Calculated properties

vacuum-separated HfO2 (100) slab containing 6 cation planes and constructed from the antipolar orthorhombic structure (space group Pbca), 2 O replaced with 2 NH per face per 26 Å² surface unit cell, indices based on a 10.0 × 5.2 × 5.0 Å unit cell / r²SCAN+rVV10 (remark: not checked against measurements; sensitive to the arrangement of H) / unsigned vacuum potential jump ΔV_vac between opposite faces: 0.00 eV / ΔIP vs. bare film (bulk VBM reference, mean of both surfaces): -1.64 eV
otherwise H-covered Si(110), loss peak (mostly the Si-H stretch of SiH2 bonded to Cl and Ge) in the infrared difference spectrum (after less before, reacting groups only, field normal to the surface, 20 cm-1 line width) of the step SiH2Cl* → SiH* + HCl(g) (at two bonded surface atoms (Ge-SiH2Cl and Ge-H)), 1.3 nm² cell / r²SCAN+rVV10 (remark: the product may have lower forms) / ω_harm: 2209 cm^-1